rev-vdW-DF2 run on a single Nb adatom on bare InP(110), including any reaction with the surface (remark: the same calculation in r2SCAN+rVV10 missed its lab check; may include a change of the surface itself; an atom lies within the surface; it reacts with the surface, and a lower structure may well be missing; the program warned about an electronic state) finished: −E_ads, relative to the free atom (positive for stable adsorption) = 6.38 eV
rev-vdW-DF2 run on a single W adatom on hydroxylated monoclinic HfO2(-111), with 2.3 terminal OH and 2.3 bridging OH per nm², unreacted with the surface (remark: the same calculation in r2SCAN+rVV10 missed its lab check; rests on an intact structure that is metastable against reacting with the surface) finished: −E_ads, relative to the free atom (positive for stable adsorption) = 2.69 eV
HSE06+D3(BJ)//r2SCAN+rVV10 run on a single Cu adatom on bare Ge(100), with buckled dimers (p(2×2)), unreacted with the surface (remark: the same calculation in r2SCAN+rVV10 missed its lab check; an atom lies within the surface) finished: −E_ads, relative to the free atom (positive for stable adsorption) = 2.83 eV
r2SCAN+rVV10 run on single Sn adatom on Mo(110)-(2×1)-O with 0.5 ML of O in threefold hollow sites, without surface reaction (remark: this method missed its lab check) finished: −E_ads, relative to the free atom (positive for stable adsorption) = 3.58 eV